Calculated properties

compound  space group  system  measured  functional  remark  formation energy from the elements [eV atom⁻¹]
MgNa2C2O6  R-3  -  -  DFT (PBEsol)  -  -2.0
VLi3Te4  Pm-3m  -  -  PET-OMat-S (machine-learned potential)  -  0.0
Al2BiLaO6  I-42m  -  -  SevenNet-0+D3(BJ) (machine-learned potential)  -  -2.8
Sn4Ge3C  P-43m  -  -  DFT (PBE)  doubtful: it includes the strain energy of another functional's geometry  0.4
anatase TiO2  I4_1/amd  -  formation enthalpy = -940 kJ/mol (anatase, 298 K)  PBE+D3(BJ)  -  -3.1
Mn2SeTe  Cm  -  -  AM05  doubtful: it includes the strain energy of another functional's geometry  0.0
Pb2GeSi  R3m  -  -  DFT (PBE)  -  0.3
InSbSeTe2  -  ultrathin sheet  -  DFT (LDA)  -  -0.2
monoclinic NiP2  -  -  formation enthalpy = -40 kcal/mol (298 K)  DFT (PBE)  -  -0.4
In2AlP2As  P3m1  -  -  AM05  doubtful: it includes the strain energy of another functional's geometry  -0.3
Nb2SnC MAX phase  P63/mmc  -  -  DFT (PBEsol)  -  -0.5
Pb2CGe  Cm  -  -  PET-MAD-S 1.6 (machine-learned potential)  -  0.9